Computed values

Calculations on RbSrPt$_{4}$ (space group Cmmm) with r²SCAN yield a mean atomic volume of 22.7 Å^3/atom.